## WTiBa2O6 (space group P4/mmm)
WC results
density of states within about 0.2 eV of the Fermi energy: 0.279 states/eV per atom

## NiPd2PtSi2 (space group P-4m2), +1.5% biaxial strain in the (100) plane, other dimensions held
GGA-PBEsol results
density of states within about 0.2 eV of the Fermi energy: 0.546 states/eV per atom
strain energy per atom: 8.163 meV atom⁻¹
avg. in-plane stress (+ = tension): 5.769 GPa

## CoFe7 (space group Cmmm)
GGA-PBE results
density of states within about 0.2 eV of the Fermi energy: 0.872 states/eV per atom
spin polarization P close to the Fermi level: 32.66 %
maximum atom-resolved spin moment: 2.397 Bohr magnetons

## orthorhombic nickel monogermanide, -0.8% uniaxial strain along [100]
r²SCAN results
density of states within about 0.2 eV of the Fermi energy: 0.300 states/eV per atom
strain energy per atom: 0.508 meV atom⁻¹
tension-positive uniaxial stress: -1.398 GPa

## IrPd3La2Ge4 (space group P4mm)
AM05 results
density of states within about 0.2 eV of the Fermi energy: 0.592 states/eV per atom

## antiperovskite RhFe3N, +0.5% biaxial strain in the (001) plane
LDA results
density of states within about 0.2 eV of the Fermi energy: 1.142 states/eV per atom
spin polarization P close to the Fermi level: -20.23 %
maximum atom-resolved spin moment: 2.403 Bohr magnetons

## TaNbAsP (space group Pmm2), -0.8% uniaxial strain along [010]
GGA-PBEsol results
remark: doubtful
density of states within about 0.2 eV of the Fermi energy: 0.144 states/eV per atom

## ordered Hf0.5Zr0.5C (space group R-3m)
MS2 results
density of states within about 0.2 eV of the Fermi energy: 0.136 states/eV per atom

## Al4RhCo3 (space group Im-3m)
RPBE results
density of states within about 0.2 eV of the Fermi energy: 0.397 states/eV per atom

## GaZn5 (space group P-6m2), -1.5% uniaxial strain along [1-100]
WC results
remark: doubtful: the k-mesh, or the interpolation on it, may be too coarse
density of states within about 0.2 eV of the Fermi energy: 0.257 states/eV per atom

## VZr6Te2 (space group P-62m)
GGA-PBE results
density of states within about 0.2 eV of the Fermi energy: 0.912 states/eV per atom

## Ni3PtSiGe3 (space group Pm)
WC results
density of states within about 0.2 eV of the Fermi energy: 0.302 states/eV per atom

## NbPF (space group P-6m2)
LDA (VWN) results
remark: doubtful
density of states within about 0.2 eV of the Fermi energy: 0.436 states/eV per atom

## AlFeLa2O6 (space group R-3)
TPSS results
density of states within about 0.2 eV of the Fermi energy: 0.465 states/eV per atom
spin polarization P close to the Fermi level: -100 %
maximum atom-resolved spin moment: 0.864 Bohr magnetons

## Al3Cu (space group Cmmm)
GGA-PBE results
density of states within about 0.2 eV of the Fermi energy: 0.344 states/eV per atom

## Au2Ge2Se5 (space group P-3m1)
LDA (VWN) results
remark: doubtful
density of states within about 0.2 eV of the Fermi energy: 0.470 states/eV per atom